Computed values

r2SCAN meta-GGA predicts that rhombohedral titanium indium carbide (Ti2InC) (R3m) (remark: without LO-TO splitting) has an ω_max(Γ) of 633 cm-1.